First-principles data

1. YIrH6 in R-3m: r2SCAN bulk modulus 85 GPa